DFT results

At the r²SCAN+rVV10 level, PrAlO₃ in its perovskite form (sp. gr. R-3c, zero applied stress) (remark: not checked against measurements) shows an average Pr bond length of 2.608 angstrom, a shortest nearest-neighbour bond length at Pr sites of 2.451 angstrom, an effective co-ordination number of praseodymium of 10.7, a Δr_max(Pr) from the ideal site of 0.00 angstrom, an average Al bond length of 1.893 angstrom and a shortest nearest-neighbour bond length at Al sites of 1.893 angstrom.